orthorhombic ordered InP<sub>0.125</sub>As<sub>0.75</sub>Sb<sub>0.125</sub> (space group Fmm2), neutral phosphorus-on-indium antisite (PIn) (next to 4 As), 32-atom cell by DFT-PBEsol (remark: doubtful) -> net spin moment of the cell 0.305 μB, largest spin moment on one atom 0.033 μB
ordered UO<sub>2</sub>Br<sub>0.5</sub>Cl<sub>0.5</sub>, nanosheet by DFT-PBEsol -> largest spin moment on one atom 0.841 μB, energy of mixing from UO2Br and UO2Cl as such sheets 0.103 meV/atom
tetragonal Co-Pd-Ni compound Co<sub>2</sub>PdNi<sub>2</sub> (space group I4/mmm) by DFT-PBEsol (remark: without LO-TO splitting) -> highest zone-center phonon frequency 280 cm⁻¹
Ta<sub>2</sub>GaC MAX phase (space group P6<sub>3</sub>/mmc), germanium substituting for carbon (GeC), 1 in 8 by DFT-r2SCAN -> lattice constant a 3.160 Å, lattice constant c 13.58 Å, mean distance from the doped site to its 6 nearest neighbours 2.390 Å, change in volume per atom 3.650 %
hexagonal Ni<sub>2</sub>Mo<sub>3</sub>O<sub>8</sub> (nickel molybdenum oxide) (space group P6<sub>3</sub>mc), neutral molybdenum vacancy defect (VMo), 26-atom cell by DFT-r2SCAN -> net spin moment of the cell 8 μB, largest spin moment on one atom 1.659 μB
orthorhombic RuIrO<sub>4</sub> (ruthenium iridium oxide) (space group Cmmm), fluorine substituting for oxygen (FO) (next to 2 Ir and 1 Ru), 1 in 16 by DFT-r2SCAN -> lattice constant a 6.394 Å, lattice constant b 6.337 Å, lattice constant c 3.145 Å, mean distance from the doped site to its 3 nearest neighbours 2.081 Å, change in volume per atom 1.131 %
(100) tetragonal Ni<sub>6</sub>SbTe<sub>2</sub> surface (space group I4mm), 3.8 Å film by DFT-r2SCAN -> density of states within about 0.2 eV of the Fermi level 1.234 states/eV per atom
CaAg2Ga (space group Pnma), (100) surface, 7.7 Å film by DFT (LDA) (remark: doubtful) -> density of states within about 0.2 eV of the Fermi level 0.473 states/eV per atom
Ni<sub>3</sub>GeSi<sub>2</sub>, (001)-oriented slab, about 8 Å thick ({101} on the underlying tetragonal axes), with Co for the outermost Ni by DFT-HSE06 -> calculated band gap 0.00 eV
(100) tetragonal LaRu<sub>2</sub>SiAs surface (space group I4mm), 12.6 Å film by DFT-PBEsol -> density of states within about 0.2 eV of the Fermi level 0.518 states/eV per atom
La3Rh2In3 (space group P31m), neutral In interstitial, 24-atom cell by DFT-r2SCAN -> largest shift of a host atom 0.402 Å
tetragonal Mo<sub>2</sub>IrNiGe<sub>2</sub> (molybdenum iridium nickel germanide) (space group P-4m2), (001)-oriented surface, 6.3 Å film by PBEsol+DMFT -> calculated band gap 0.00 eV